Li-segregated Cu(111)/Ru(0001) coincidence interface (areal solute density 1/0.72 nm⁻², commensurate 13:12 surface cells, θ = 16.1°, ε(Ru) = -2.7%, -2.7%) was studied in r²SCAN (remark: not checked against measurements; an idealized interface, with no sites tried inside the Ru; the conductor would break within itself first), where its FS segregation energy on the Ru side of the fracture (reference: substitutional solute in bulk Cu, negative = bound) equals -1.06 eV.

Within r²SCAN, Ti-segregated Cu(111)/W(110) coincidence interface (areal solute density 1/1.11 nm⁻², commensurate 10:8 surface cells, θ = 5.3°, ε(W) = -0.3%, -2.3%) (remark: not checked against measurements; an idealized interface, with no sites tried inside the W; the conductor would break within itself first) is found to have a FS segregation energy on the W side of the fracture (reference: substitutional solute in bulk Cu, negative = bound) of -0.31 eV.

Within r²SCAN, scandium at the coincidence-lattice interface of copper (111) with the (0001) face of β-phase Si3N4 (area per solute 0.50 nm², supercell with 9:1 surface cells, rotation angle 0°, in-plane strains in Si3N4 of -0.3% and -0.3%) (remark: not checked against measurements; an idealized interface, with no sites tried inside the Si3N4; the conductor would break within itself first; the fracture surfaces are metastable; includes a transfer of charge that parted faces wouldn't have) is found to have a ΔE_seg (free surface) for a solute moving from a bulk Cu substitutional site onto the Si3N4 fracture surface, negative if bound of -2.62 eV.